Computed values

Q: What does r2SCAN on HSE06 geometries give for Ag incorporated on the Zr sublattice in monoclinic ZrO2 (charge +2, spin 1/2, about C1 symmetry, nucleus: Ag with 6 O at 1.96 to 2.10 Å, part of the defect, 2.87 Å from the atom with the most spin) (remark: transition-metal guests' couplings missed their lab check; a lower, rearranged state exists)?
A: The Fermi contact term a for ¹⁰⁷Ag is 2.65 MHz and the anisotropic ¹⁰⁷Ag hyperfine constant b (A∥ = a + 2b) is -0.20 MHz.